Relaxed structures from a DFT study of Rh on Sb's site in BiSbTe3 (P2/m)

They can include metastable forms and reference structures, such as a clean host or a free molecule. Learned potentials proposed many of the starting structures, and made any amorphous part.

A periodic cell (Bi10RhSb9Te30), relaxed in r2SCAN+rVV10 with forces of up to 0.16 eV/Å left:
50
Lattice="-7.5259 8.6777 0.0044 5.0161 4.3389 10.3884 2.5098 8.6777 -10.3928" pbc="T T T"
Sb 1.295 10.865 -8.471
Bi -2.535 13.029 -8.426
Te 0.075 8.7 -6.707
Te 0.119 13.027 -6.747
Te 3.706 10.853 -6.649
Te -3.868 15.22 -6.631
Te -1.177 6.527 -3.782
Te -1.227 15.162 -3.78
Te -5.068 13.042 -3.715
Te -0.872 10.855 -3.451
Te 2.269 8.952 -3.426
Te 2.268 12.722 -3.417
Sb -6.27 10.847 -2.062
Bi 5.025 12.978 -2.051
Sb 1.247 6.554 -1.984
Bi -2.489 8.672 -2.044
Bi -2.482 13.016 -2.016
Sb 1.234 15.12 -2.002
Bi -2.52 17.348 -2.043
Rh 1.246 10.845 -1.747
Te 0.123 8.881 -0.175
Te 3.527 10.843 -0.166
Te 0.123 12.797 -0.169
Te -0.008 4.318 -0.026
Te -3.76 6.501 -0.022
Te 3.765 6.52 0.017
Te -3.775 10.831 -0.016
Te 3.756 15.197 -0.024
Te -0.001 17.367 -0.005
Bi 2.491 4.346 2.003
Sb -1.247 6.479 2.001
Bi -5.016 8.71 2.01
Bi 2.498 8.679 2.022
Sb -1.224 10.847 1.96
Sb 6.325 10.9 2
Bi 2.515 13.02 1.997
Sb -1.233 15.224 2.05
Te -2.413 8.635 3.67
Te 5.128 8.647 3.686
Te 1.207 10.856 3.74
Te -2.418 13.004 3.668
Te 1.24 15.193 3.745
Te 1.187 6.477 3.758
Te 3.782 6.488 6.578
Te -3.723 10.827 6.61
Te -0.086 8.65 6.662
Te -0.069 13.038 6.654
Bi 2.524 8.667 8.307
Sb -1.255 10.811 8.36
Te -2.496 12.993 10.377

A periodic cell (Bi10RhSb9Te30, charge -2), relaxed in r2SCAN+rVV10 with forces of up to 0.12 eV/Å left:
50
Lattice="-7.5259 8.6777 0.0044 5.0161 4.3389 10.3884 2.5098 8.6777 -10.3928" pbc="T T T"
Sb 1.256 10.862 -8.431
Bi -2.589 13.081 -8.375
Te 0.099 8.68 -6.7
Te 0.12 13.037 -6.724
Te 3.711 10.865 -6.615
Te -3.892 15.225 -6.635
Te -1.182 6.528 -3.763
Te -1.262 15.187 -3.77
Te -5.094 13.056 -3.706
Te -1.035 10.841 -3.556
Te 2.226 8.964 -3.41
Te 2.209 12.708 -3.398
Sb 1.255 6.56 -1.966
Bi -2.494 8.69 -2.037
Sb -6.279 10.865 -2.004
Bi -2.49 12.983 -2.024
Bi 4.982 12.981 -2.033
Sb 1.204 15.099 -2.001
Bi -2.543 17.358 -1.999
Rh 1.146 10.842 -1.796
Te 3.478 10.849 -0.177
Te 0.107 12.791 -0.173
Te 0.12 8.886 -0.139
Te 0.012 4.327 0.013
Te -3.748 6.511 0.02
Te -3.782 10.84 0.001
Te 7.508 13.003 -0.015
Te -3.74 15.194 0.044
Te 3.758 15.202 -0.014
Te -0.011 17.363 0.001
Sb 6.135 10.863 1.837
Sb -1.285 6.497 1.976
Bi -5.103 8.674 2.043
Bi 2.485 8.672 2.023
Sb -1.246 10.831 1.96
Bi 2.525 13.004 1.993
Bi 2.499 4.362 2.053
Sb -1.179 15.218 2.112
Te -2.41 8.647 3.665
Te 5.159 8.65 3.69
Te 1.222 10.858 3.738
Te -2.379 13.014 3.703
Te 1.214 6.496 3.781
Te 1.311 15.188 3.798
Te 3.762 6.493 6.61
Te -3.733 10.826 6.641
Te -0.086 8.662 6.688
Te -0.079 13.036 6.693
Bi 2.52 8.666 8.343
Sb -1.266 10.812 8.391

A periodic cell (Bi10RhSb9Te30, charge -1, atomic moments summing to 0.7 μB), relaxed in r2SCAN+rVV10 with forces of up to 0.12 eV/Å left:
50
Lattice="-7.5259 8.6777 0.0044 5.0161 4.3389 10.3884 2.5098 8.6777 -10.3928" pbc="T T T"
Sb 1.29 10.862 -8.457
Bi -2.547 13.049 -8.415
Te 0.096 8.695 -6.699
Te 0.126 13.03 -6.743
Te 3.718 10.854 -6.642
Te -3.874 15.218 -6.637
Te -1.176 6.526 -3.781
Te -1.239 15.169 -3.783
Te -5.077 13.049 -3.718
Te -0.951 10.852 -3.505
Te 2.272 8.959 -3.425
Te 2.262 12.726 -3.402
Bi -2.48 8.685 -2.053
Bi 5.014 12.975 -2.055
Sb 1.258 6.565 -1.978
Sb -6.266 10.854 -2.046
Bi -2.476 12.998 -2.03
Sb 1.228 15.117 -2.007
Bi -2.52 17.348 -2.025
Rh 1.215 10.84 -1.776
Te 0.129 8.883 -0.163
Te 3.537 10.846 -0.16
Te 0.131 12.793 -0.174
Te 0.004 4.325 -0.016
Te -3.747 6.504 -0.013
Te -3.778 10.834 -0.015
Te -3.749 15.194 0.025
Te 3.762 15.193 -0.027
Te 0.003 17.363 -0.006
Sb 6.245 10.883 1.934
Bi 2.5 4.353 2.015
Sb -1.25 6.492 1.983
Bi -5.048 8.69 2.013
Bi 2.5 8.676 2.015
Sb -1.227 10.844 1.957
Bi 2.533 13.005 1.989
Sb -1.195 15.221 2.073
Te -2.413 8.64 3.662
Te 5.147 8.641 3.688
Te 1.215 10.855 3.737
Te -2.399 13.006 3.676
Te 1.2 6.484 3.765
Te 1.28 15.188 3.763
Te 3.777 6.486 6.581
Te -3.724 10.82 6.615
Te -0.085 8.654 6.665
Te -0.072 13.036 6.663
Bi 2.528 8.664 8.311
Sb -1.258 10.813 8.368
Te -2.506 12.996 10.376

A periodic cell (Bi20RhSb19Te60, charge -2), relaxed in r2SCAN+rVV10:
100
Lattice="10.0357 4.3389 -10.3972 -2.5098 13.0166 10.3928 12.5419 4.3389 10.384" pbc="T T T"
Te 7.58 4.328 -6.695
Te 11.217 6.495 -6.603
Te 13.849 6.521 -3.768
Te 6.666 6.514 -3.458
Te 9.888 8.54 -3.498
Te 9.798 4.652 -3.415
Bi 5.062 4.362 -2.026
Sb 16.293 6.513 -2.003
Bi 12.523 8.675 -2.047
Sb 8.792 10.792 -2.013
Rh 8.795 6.559 -1.82
Te 7.661 4.571 -0.188
Te 11.035 6.514 -0.181
Te 7.669 8.467 -0.205
Te 3.773 2.171 0.006
Te 3.747 6.498 0
Te 15.045 8.667 -0.008
Te 18.815 10.847 0.003
Te 11.291 10.86 0.018
Te 7.518 13.009 0.023
Te 11.277 15.182 0.014
Te 7.528 17.346 0.01
Sb 6.295 6.519 1.938
Bi 10.022 4.358 1.996
Sb 13.805 6.511 1.968
Bi 2.464 8.645 2.027
Bi 10.027 8.673 1.973
Bi 17.555 8.68 1.998
Sb 21.342 10.831 2.021
Sb 6.275 10.851 2.037
Sb 13.797 10.867 2.004
Bi 10.024 13.03 2.046
Bi 17.548 13.021 2.035
Sb 6.315 15.195 1.967
Sb 13.804 15.265 1.996
Bi 2.504 4.329 2.063
Bi 10.076 17.38 2.051
Te 5.069 12.967 3.649
Te 5.099 4.344 3.653
Te 8.703 6.509 3.72
Te 16.208 6.476 3.691
Te 5.07 8.631 3.657
Te 12.598 8.643 3.659
Te 8.695 10.818 3.739
Te 16.26 10.825 3.75
Te 12.599 12.978 3.688
Te 20.132 12.998 3.692
Te 16.228 15.188 3.748
Te 12.634 17.371 3.662
Te 1.155 6.467 3.779
Te 8.681 15.21 3.761
Te 3.826 6.515 6.648
Te 11.346 10.84 6.626
Te 3.827 15.204 6.638
Te 11.334 15.201 6.596
Te 18.899 15.169 6.633
Te 7.458 4.351 6.718
Te 11.359 6.505 6.65
Te -0.048 8.682 6.712
Te 7.449 8.694 6.724
Te 15.006 8.694 6.699
Te 3.837 10.849 6.656
Te 14.993 12.99 6.686
Te 7.457 13.081 6.697
Te 14.991 17.362 6.686
Bi 10.037 13.039 8.319
Bi 10.002 17.374 8.334
Bi 10.05 4.326 8.377
Sb 6.246 6.513 8.431
Sb 13.801 6.508 8.408
Bi 2.524 8.668 8.376
Bi 10.046 8.681 8.364
Sb -1.262 10.814 8.428
Sb 13.785 10.831 8.383
Sb 6.261 10.869 8.412
Bi 2.519 13.026 8.366
Bi 17.61 12.979 8.361
Sb 13.782 15.158 8.366
Sb 6.254 15.262 8.401
Bi 17.569 17.327 8.355
Te 5.026 8.682 10.389
Te 12.538 8.665 10.392
Te 8.775 10.852 10.388
Te 5.005 13.025 10.41
Te 12.53 13.008 10.373
Te 8.773 15.181 10.379
Te 16.291 15.155 10.383
Te 12.528 17.356 10.373
Te 16.299 19.509 10.371
Sb 3.876 15.35 12.221
Sb 11.291 15.188 12.344
Bi 15.022 17.306 12.344
Sb 11.291 10.838 12.378
Bi 7.507 13.04 12.427
Te 10.085 17.344 14.044
Te 10.096 13.008 14.066
Te 6.19 15.195 14.123
Te 13.711 15.171 14.118
Te 8.847 15.174 17.047
Te 12.476 17.358 17.109

A periodic cell (Bi20RhSb19Te60, charge -1, atomic moments summing to 0.7 μB), relaxed in r2SCAN+rVV10 with forces of up to 0.11 eV/Å left:
100
Lattice="10.0357 4.3389 -10.3972 -2.5098 13.0166 10.3928 12.5419 4.3389 10.384" pbc="T T T"
Te 10.051 4.343 -10.379
Te 7.592 4.331 -6.698
Te 11.228 6.505 -6.611
Te 13.851 6.544 -3.762
Te 9.817 4.644 -3.408
Te 6.692 6.514 -3.43
Te 9.896 8.498 -3.442
Bi 5.058 4.374 -2.003
Sb 16.296 6.53 -2.002
Bi 12.554 8.7 -2.026
Sb 8.803 10.798 -1.995
Rh 8.802 6.534 -1.771
Te 11.071 6.517 -0.154
Te 7.679 8.44 -0.208
Te 7.633 4.51 -0.129
Te 3.781 2.176 0.009
Te 3.753 6.501 0.008
Te 15.068 8.688 0.005
Te 11.307 10.871 0.02
Te 7.532 13.028 0.016
Sb 6.326 15.199 1.945
Bi 2.505 4.325 2.039
Bi 10.034 4.352 2.005
Sb 6.295 6.505 1.951
Sb 13.807 6.513 2.001
Bi 2.473 8.654 2.025
Bi 10.014 8.684 1.984
Bi 17.563 8.678 2.007
Sb 21.344 10.842 2.019
Sb 6.263 10.863 2.044
Sb 13.821 10.865 2.003
Bi 10.037 13.036 2.036
Bi 17.568 13.016 2.029
Sb 13.829 15.227 1.97
Bi 10.065 17.387 2.045
Te 5.072 12.971 3.643
Te 5.1 4.34 3.665
Te 8.71 6.506 3.729
Te 16.209 6.477 3.692
Te 5.077 8.653 3.66
Te 12.601 8.664 3.666
Te 8.696 10.842 3.736
Te 12.614 13.015 3.686
Te 20.148 13.007 3.711
Te 16.248 15.175 3.74
Te 12.638 17.387 3.66
Te 1.182 6.476 3.772
Te 16.281 10.833 3.757
Te 8.693 15.211 3.756
Te 3.831 6.538 6.643
Te 11.371 6.525 6.645
Te 3.839 10.876 6.641
Te 11.355 10.863 6.633
Te 11.326 15.217 6.592
Te 18.913 15.172 6.644
Te 7.467 4.358 6.715
Te -0.041 8.689 6.704
Te 7.462 8.707 6.718
Te 15.015 8.716 6.708
Te 14.999 13.016 6.687
Te 7.464 13.069 6.677
Te 3.841 15.222 6.652
Te 14.992 17.368 6.703
Bi 10.032 13.05 8.324
Bi 10.017 17.393 8.349
Bi 10.059 4.341 8.365
Sb 6.258 6.532 8.412
Sb 13.816 6.537 8.388
Bi 2.525 8.707 8.367
Bi 10.048 8.692 8.365
Sb -1.252 10.833 8.411
Sb 6.271 10.895 8.393
Sb 13.781 10.864 8.388
Bi 2.525 13.043 8.366
Bi 17.613 12.997 8.363
Sb 13.771 15.178 8.375
Sb 6.262 15.261 8.403
Bi 17.579 17.342 8.356
Te 8.794 6.51 10.39
Te 5.032 8.698 10.399
Te 12.55 8.682 10.39
Te 1.26 10.869 10.399
Te 8.789 10.859 10.383
Te 5.012 13.026 10.404
Te 12.524 13.016 10.38
Te 8.783 15.185 10.386
Te 16.297 15.167 10.377
Te 12.521 17.361 10.382
Te 16.304 19.52 10.364
Sb 3.839 15.261 12.329
Bi 15.008 17.308 12.336
Sb 11.305 10.827 12.393
Bi 7.52 13.014 12.409
Sb 11.288 15.174 12.353
Te 10.095 13.004 14.068
Te 6.213 15.187 14.126
Te 13.717 15.172 14.124
Te 10.098 17.347 14.059
Te 8.858 15.184 17.037
Te 12.488 17.375 17.097

A periodic cell (Bi20RhSb19Te60), relaxed in r2SCAN+rVV10:
100
Lattice="10.0357 4.3389 -10.3972 -2.5098 13.0166 10.3928 12.5419 4.3389 10.384" pbc="T T T"
Te 7.6 4.34 -6.715
Te 11.215 6.513 -6.642
Te 13.854 6.524 -3.765
Te 9.808 4.629 -3.405
Te 6.65 6.506 -3.445
Te 9.816 8.396 -3.392
Bi 5.047 4.357 -2.018
Sb 16.291 6.509 -2.016
Bi 12.54 8.67 -2.018
Sb 8.769 10.8 -1.985
Rh 8.773 6.512 -1.749
Te 7.653 4.551 -0.183
Te 11.023 6.512 -0.182
Te 7.656 8.459 -0.182
Te 3.772 2.172 -0.008
Te 3.758 6.508 0.003
Te 15.055 8.679 -0.009
Te 11.3 10.866 0.01
Te 7.525 13.023 0.004
Sb 6.304 15.205 1.945
Sb 13.837 15.187 1.937
Bi 2.488 4.334 2.019
Bi 10.029 4.348 2.007
Sb 6.295 6.511 1.963
Sb 13.842 6.514 2.037
Bi 2.48 8.662 2.031
Bi 10.027 8.682 2.005
Bi 17.572 8.696 1.988
Sb 6.275 10.873 2.038
Sb 13.823 10.864 1.981
Sb 21.336 10.852 1.988
Bi 10.031 13.038 2.025
Bi 17.563 13.022 2.019
Bi 10.011 17.376 2.003
Te 5.095 4.347 3.666
Te 8.714 6.515 3.735
Te 16.227 6.507 3.713
Te 5.094 8.674 3.671
Te 12.613 8.683 3.676
Te 8.717 10.857 3.745
Te 16.269 10.85 3.74
Te 5.084 12.997 3.655
Te 12.624 13.039 3.674
Te 20.145 13.016 3.687
Te 8.698 15.226 3.746
Te 16.241 15.193 3.734
Te 12.627 17.397 3.655
Te 1.17 6.485 3.764
Te 3.805 6.5 6.619
Te 11.363 6.51 6.618
Te 3.833 10.85 6.62
Te 11.361 10.853 6.613
Te 3.841 15.209 6.631
Te 11.335 15.201 6.601
Te 18.896 15.165 6.629
Te 7.454 4.34 6.687
Te -0.058 8.641 6.687
Te 7.457 8.682 6.688
Te 14.999 8.694 6.673
Te 7.47 13.05 6.673
Te 15 12.996 6.67
Te 14.99 17.353 6.683
Bi 10.047 4.342 8.338
Bi 2.516 8.68 8.341
Bi 10.049 8.69 8.334
Bi 2.527 13.031 8.343
Bi 10.04 13.032 8.33
Bi 17.58 17.345 8.343
Bi 10.022 17.38 8.348
Sb 6.247 6.506 8.376
Sb 13.805 6.526 8.363
Sb -1.258 10.825 8.387
Sb 6.268 10.88 8.37
Sb 13.794 10.852 8.369
Bi 17.591 13.002 8.352
Sb 6.262 15.245 8.397
Sb 13.781 15.182 8.368
Te 8.78 6.513 10.371
Te 5.026 8.691 10.386
Te 12.545 8.677 10.372
Te 1.261 10.856 10.383
Te 8.785 10.854 10.37
Te 5.019 13.025 10.384
Te 12.543 13.016 10.377
Te 8.787 15.191 10.382
Te 16.297 15.175 10.385
Te 12.535 17.355 10.373
Te 16.307 19.523 10.361
Bi 15.026 17.323 12.346
Sb 11.296 10.834 12.376
Bi 7.519 13.016 12.4
Sb 3.769 15.171 12.411
Sb 11.3 15.175 12.36
Te 10.103 13.017 14.065
Te 6.208 15.196 14.129
Te 13.727 15.192 14.127
Te 10.101 17.36 14.066
Te 8.851 15.174 17.016
Te 12.477 17.351 17.075
Te 10.036 17.354 20.765

A periodic cell (Bi10RhSb9Te30), relaxed in HSE06:
50
Lattice="-7.5259 8.6777 0.0044 5.0161 4.3389 10.3884 2.5098 8.6777 -10.3928" pbc="T T T"
Sb 1.298 10.873 -8.478
Bi -2.54 13.025 -8.455
Te 0.075 8.689 -6.754
Te 0.121 13.052 -6.806
Te 3.708 10.857 -6.697
Te -3.875 15.207 -6.692
Te -1.17 6.521 -3.738
Te -5.077 13.034 -3.687
Te -1.218 15.162 -3.735
Te 2.264 8.959 -3.367
Te -0.86 10.851 -3.382
Te 2.263 12.714 -3.354
Sb -6.268 10.847 -2.058
Sb 1.255 6.56 -1.98
Bi -2.486 8.674 -2.038
Bi -2.475 13.008 -2.011
Bi 5.018 12.975 -2.037
Sb 1.234 15.107 -1.994
Bi -2.528 17.342 -2.024
Rh 1.249 10.841 -1.718
Te 0.138 8.894 -0.187
Te 3.506 10.842 -0.176
Te 0.134 12.775 -0.182
Te -0.008 4.318 -0.017
Te -3.761 6.501 -0.022
Te 3.763 6.516 0.014
Te -3.775 10.831 -0.014
Te 3.755 15.197 -0.017
Te 0.003 17.369 -0.002
Te 0.001 21.674 -0.002
Bi 2.494 4.356 1.989
Sb -1.244 6.491 2
Bi -5.013 8.713 1.993
Bi 2.504 8.681 1.998
Sb -1.221 10.854 1.955
Sb 6.324 10.904 1.989
Bi 2.516 13.021 1.989
Sb -1.241 15.227 2.043
Te -2.408 8.642 3.638
Te -2.408 13.007 3.636
Te 1.191 6.496 3.704
Te 5.13 8.635 3.651
Te 1.202 10.85 3.697
Te 1.213 15.195 3.689
Te 3.789 6.488 6.622
Te -0.086 8.65 6.698
Te -3.727 10.826 6.664
Te -0.077 13.038 6.684
Bi 2.528 8.664 8.325
Sb -1.252 10.801 8.372

A periodic cell (Bi10RhSb9Te30, charge -1, net moment 1 μB), relaxed in HSE06 with forces of up to 0.12 eV/Å left:
50
Lattice="-7.5259 8.6777 0.0044 5.0161 4.3389 10.3884 2.5098 8.6777 -10.3928" pbc="T T T"
Te 2.509 8.667 -10.371
Sb 1.288 10.879 -8.469
Bi -2.563 13.086 -8.407
Te 0.081 8.673 -6.751
Te 0.142 13.072 -6.788
Te 3.711 10.858 -6.676
Te -3.857 15.218 -6.676
Te -1.161 6.528 -3.735
Te -5.094 13.048 -3.69
Te -1.204 15.158 -3.743
Te -1.03 10.838 -3.553
Te 2.286 8.934 -3.388
Te 2.277 12.731 -3.373
Bi -2.495 8.7 -2.085
Sb -6.268 10.867 -2.052
Sb 1.265 6.586 -1.96
Bi -2.476 12.955 -2.05
Bi 4.995 12.995 -2.013
Sb 1.221 15.071 -1.993
Bi -2.529 17.327 -2.02
Rh 1.242 10.831 -1.777
Te 0.143 8.911 -0.204
Te 0.166 12.754 -0.236
Te 3.681 10.847 -0.062
Te -0.005 4.309 0.002
Te -3.764 6.506 0
Te 3.765 6.506 0.021
Te -3.762 10.837 -0.017
Te 3.774 15.196 -0.014
Te 0.011 17.363 0.017
Sb 6.205 10.892 1.858
Bi 2.504 4.337 1.993
Sb -1.241 6.508 1.99
Bi -5.051 8.68 2.025
Bi 2.497 8.652 1.977
Sb -1.207 10.847 1.95
Bi 2.52 13.032 2.007
Sb -1.216 15.22 2.08
Te 5.126 8.629 3.641
Te -2.383 8.661 3.63
Te -2.401 12.997 3.648
Te 1.194 6.492 3.707
Te 1.209 10.85 3.694
Te 1.233 15.196 3.74
Te 3.793 6.499 6.645
Te -0.08 8.675 6.714
Te -3.729 10.82 6.675
Te -0.106 13.028 6.694
Bi 2.517 8.679 8.35
Sb -1.266 10.791 8.379

A periodic cell (Bi10RhSb9Te30, charge -2), relaxed in HSE06:
50
Lattice="-7.5259 8.6777 0.0044 5.0161 4.3389 10.3884 2.5098 8.6777 -10.3928" pbc="T T T"
Sb 1.251 10.871 -8.437
Bi -2.6 13.086 -8.392
Te 0.13 13.059 -6.777
Te 0.089 8.675 -6.747
Te 3.707 10.867 -6.67
Te -3.9 15.216 -6.707
Te -1.168 6.533 -3.715
Te -5.103 13.052 -3.666
Te -1.239 15.182 -3.719
Te -1.033 10.843 -3.521
Te 2.223 8.968 -3.352
Te 2.203 12.698 -3.341
Sb 1.262 6.571 -1.962
Bi -2.492 8.701 -2.038
Sb -6.274 10.866 -1.995
Bi -2.487 12.969 -2.02
Bi 4.976 12.979 -2.005
Sb 1.204 15.072 -1.991
Bi -2.55 17.351 -1.98
Rh 1.139 10.836 -1.768
Te 3.468 10.85 -0.184
Te 0.117 12.775 -0.182
Te 0.129 8.897 -0.137
Te 0.013 4.326 0.014
Te -3.739 6.511 0.028
Te -3.769 10.844 -0.002
Te 7.511 13.003 0.001
Te -3.748 15.194 0.039
Te 3.765 15.202 -0.011
Te -0.005 17.373 0.011
Sb 6.106 10.86 1.805
Bi 2.497 4.37 2.035
Sb -1.285 6.508 1.971
Bi -5.11 8.667 2.033
Bi 2.49 8.672 2.005
Sb -1.239 10.827 1.956
Bi 2.525 13.009 1.988
Sb -1.195 15.217 2.101
Te -2.397 8.65 3.627
Te 1.223 6.512 3.727
Te 5.162 8.642 3.654
Te 1.219 10.858 3.695
Te -2.377 13.01 3.663
Te 1.269 15.184 3.747
Te 3.778 6.492 6.667
Te -0.079 8.665 6.728
Te -3.721 10.827 6.698
Te -0.086 13.039 6.726
Bi 2.52 8.665 8.36
Sb -1.262 10.802 8.399

A periodic cell (Bi10RhSb9Te30), relaxed in DD-RSH-CAM:
50
Lattice="-7.5259 8.6777 0.0044 5.0161 4.3389 10.3884 2.5098 8.6777 -10.3928" pbc="T T T"
Sb 1.294 10.87 -8.469
Bi -2.535 13.027 -8.435
Te 0.121 13.044 -6.779
Te 0.074 8.691 -6.73
Te 3.708 10.857 -6.666
Te -3.869 15.206 -6.658
Te -1.173 6.522 -3.77
Te -1.223 15.165 -3.768
Te -5.077 13.04 -3.712
Te 2.257 8.964 -3.391
Te -0.854 10.852 -3.407
Te 2.258 12.708 -3.376
Sb -6.27 10.849 -2.063
Sb 1.254 6.562 -1.985
Bi -2.486 8.673 -2.05
Bi -2.476 13.011 -2.022
Bi 5.016 12.976 -2.048
Sb 1.233 15.109 -2.002
Bi -2.53 17.345 -2.036
Rh 1.248 10.842 -1.727
Te 0.132 8.891 -0.186
Te 3.512 10.842 -0.175
Te 0.132 12.783 -0.179
Te -0.008 4.322 -0.021
Te -3.758 6.503 -0.024
Te 3.766 6.516 0.014
Te -3.774 10.832 -0.016
Te 3.755 15.197 -0.02
Te -0.001 17.363 -0.004
Te 0.003 21.671 -0.006
Bi 2.496 4.354 2.003
Sb -1.24 6.49 2.001
Bi -5.012 8.711 2.009
Bi 2.507 8.682 2.012
Sb -1.22 10.85 1.959
Sb 6.319 10.899 1.995
Bi 2.515 13.019 1.997
Sb -1.241 15.222 2.048
Te 1.197 6.494 3.735
Te -2.404 8.639 3.662
Te 5.129 8.639 3.679
Te 1.208 10.85 3.728
Te -2.408 13.001 3.663
Te 1.219 15.194 3.718
Te 3.784 6.488 6.59
Te -3.729 10.827 6.632
Te -0.088 8.653 6.672
Te -0.079 13.041 6.659
Bi 2.525 8.664 8.311
Sb -1.254 10.805 8.366

A periodic cell (Bi10RhSb9Te30, charge -1, net moment 1 μB), relaxed in DD-RSH-CAM:
50
Lattice="-7.5259 8.6777 0.0044 5.0161 4.3389 10.3884 2.5098 8.6777 -10.3928" pbc="T T T"
Te -5.01 17.343 -10.382
Sb 1.292 10.872 -8.455
Bi -2.556 13.074 -8.388
Te 0.141 13.063 -6.771
Te 0.09 8.674 -6.728
Te 3.717 10.854 -6.645
Te -3.843 15.218 -6.63
Te -1.165 6.529 -3.768
Te -1.215 15.166 -3.779
Te -5.094 13.055 -3.715
Te -1.067 10.837 -3.623
Te 2.281 8.953 -3.391
Te 2.276 12.727 -3.39
Bi -2.488 8.7 -2.094
Sb -6.28 10.864 -2.052
Bi -2.472 12.959 -2.074
Sb 1.264 6.583 -1.972
Bi 5 12.988 -2.03
Sb 1.219 15.083 -2.008
Bi -2.525 17.332 -2.027
Rh 1.222 10.836 -1.776
Te 0.128 8.891 -0.182
Te 0.155 12.768 -0.216
Te -0.002 4.319 -0.002
Te -3.764 6.506 -0.001
Te 3.771 6.508 0.025
Te -3.763 10.836 -0.019
Te 3.703 10.847 -0.038
Te 3.768 15.194 -0.018
Te 0.007 17.351 0.013
Sb 6.233 10.882 1.889
Bi 2.501 4.338 2.01
Sb -1.229 6.513 1.975
Bi -5.047 8.68 2.03
Bi 2.501 8.657 2.001
Sb -1.204 10.848 1.951
Bi 2.514 13.029 2.014
Sb -1.209 15.22 2.07
Te -2.386 8.656 3.646
Te 1.198 6.487 3.74
Te 5.127 8.634 3.663
Te 1.216 10.849 3.725
Te -2.403 12.995 3.664
Te 1.237 15.197 3.766
Te 3.781 6.493 6.611
Te -3.737 10.821 6.639
Te -0.083 8.675 6.689
Te -0.111 13.029 6.679
Bi 2.523 8.679 8.333
Sb -1.276 10.803 8.379

A periodic cell (Bi10RhSb9Te30, charge -2), relaxed in DD-RSH-CAM:
50
Lattice="-7.5259 8.6777 0.0044 5.0161 4.3389 10.3884 2.5098 8.6777 -10.3928" pbc="T T T"
Sb 1.251 10.867 -8.43
Bi -2.592 13.079 -8.374
Te 0.122 13.052 -6.755
Te 0.092 8.675 -6.719
Te -3.901 15.215 -6.672
Te 3.709 10.868 -6.637
Te -1.249 15.184 -3.754
Te -1.171 6.533 -3.747
Te -5.105 13.056 -3.693
Te -1.023 10.843 -3.545
Te 2.218 8.974 -3.377
Te 2.198 12.694 -3.363
Sb 1.261 6.573 -1.965
Bi -2.49 8.698 -2.046
Sb -6.278 10.868 -2.003
Bi -2.486 12.974 -2.03
Bi 4.972 12.981 -2.024
Sb 1.203 15.078 -2.001
Bi -2.553 17.352 -1.995
Rh 1.143 10.838 -1.774
Te 3.471 10.849 -0.182
Te 0.115 12.781 -0.179
Te 0.125 8.894 -0.139
Te 0.014 4.333 0.012
Te -3.741 6.513 0.024
Te -3.773 10.843 -0.003
Te 7.507 13.002 -0.005
Te -3.742 15.192 0.041
Te 3.761 15.202 -0.013
Te -0.009 17.366 0.006
Sb 6.112 10.858 1.823
Bi 2.502 4.367 2.05
Sb -1.277 6.509 1.971
Bi -5.103 8.67 2.046
Bi 2.495 8.674 2.018
Sb -1.24 10.827 1.958
Bi 2.524 13.008 1.997
Sb -1.186 15.214 2.107
Te -2.402 8.649 3.651
Te 5.161 8.643 3.683
Te 1.221 10.857 3.725
Te -2.372 13.006 3.689
Te 1.223 6.508 3.759
Te 1.289 15.181 3.787
Te 3.769 6.492 6.63
Te -0.084 8.667 6.701
Te -3.729 10.827 6.664
Te -0.09 13.041 6.703
Bi 2.518 8.666 8.346
Sb -1.265 10.807 8.393
